DFT results

compound & symmetry & theory & calculated energy band gap [eV] \\
\hline
GaSiO3 & P-31m, No. 162 & DFT-HSE06 & 5.25 \\